Simulation summary

Calculations on NaCaVO4 (#63) with r2SCAN meta-GGA yield a number of 3d electrons per vanadium atom in filled states of 3.0, a normalized first moment of the occupied V 3d projected density of states about the VBM of -2.83 eV, a number of 2p electrons per oxygen atom in filled states of 5.0 and a normalized first moment of the occupied O 2p projected density of states about the VBM of -1.72 eV.
Calculations on Ti6ZnIn3 (#11) with r2SCAN meta-GGA yield a number of 5p electrons per indium atom in filled states of 2.6 and a DOS-weighted average of E − E_F over occupied In 5p states of -2.81 eV.